Computed values

crystal; symmetry; functional; calculated band gap [eV]
Ba6ZnHg2In3 intermetallic; Immm, orthorhombic; HSE06; 0.00